Simulation summary

Task: estimate the PBE0-D3(BJ)//ωB97X-D3(BJ) result for the gas-phase EI fragmentation pathway MoCl3(NH2) + e⁻ → [MoCl3]⁺ + NH2 + 2e⁻ (remark: not checked against measurements).
Answer: thermodynamic threshold energy at 0 K 12.01 eV

Task: estimate the HSE06 on r²SCAN geometries result for an O atom (bonded to 2 In and 1 Ga; 3.33 Å from the defect) at interstitial H (charge -1; as a hydroxyl; nearest metals Ga at 2.5 Å, Zn at 2.7 Å, In at 3.0 Å, In at 3.2 Å and Zn at 3.6 Å) in amorphous InGaZnO4 (a-InGaZnO4) (remark: such values missed their lab check; a learned potential made the glass; metals trap two of the electrons, and in HSE06 such forms are almost never as stable as charge +1; includes a lasting rearrangement of the glass).
Answer: ¹⁷O quadrupolar coupling constant C_Q 5.63 MHz

Q: What does r²SCAN-D4//ωB97X-D3(BJ) give for gaseous hmds (name: bis(trimethylsilyl)aminyl radical) (remark: not checked against measurements)?
A: The ionisation energy (vertical) is 8.14 eV, the IP_ad (cation rearranges during geometry optimization) is 5.78 eV, the vertical first electron affinity is 1.86 eV and the vertical detachment energy of the anion is 2.86 eV.

Task: estimate the DFT-HSE06 result for polar orthorhombic HfO2 (space group Pca2_1) with 3.12% of the cations replaced by Y and 3.12% by Nb (fully relaxed Hf30YNbO64 supercell, one special quasi-random structure) (remark: not checked against measurements).
Answer: calculated E_gap (counting any defect levels) 4.76 eV